First-principles data

Within rVV10, orthorhombic SrPbPBr [Pmm2] is found to have a calculated band gap of 0.2 eV.
monoclinic CrPtPdNi [P2/m] was studied in LAK, where its calculated band gap equals 0.0 eV.
trigonal Ti₃Nb₃CN₅ [P3m1] was studied in r2SCAN meta-GGA, where its calculated band gap equals 0.0 eV.
tetragonal Ti₂TaSn [P4₂/mmc] (biaxially strained by +2% in the (001) plane, cell otherwise fixed) was studied in DFT (PBEsol), where its calculated band gap equals 0.0 eV.
Within B3LYP, monoclinic CI₄ [C2/c] is found to have a calculated band gap of 2.3 eV.
Within B3PW91, trigonal InAl₂P₂As [P3m1] is found to have a calculated band gap of 1.9 eV.
delta-AuSn was studied in r2SCAN+SOC, where its calculated band gap equals 0.0 eV. As measured, AuSn (P63/mmc) has a band gap of 0 eV (B8_1, a metal, no gap).
Within r2SCAN meta-GGA, CsMg4SbAs2 [P4/mmm] (+2% biaxial strain in the (100) plane) is found to have a calculated band gap of 1.3 eV.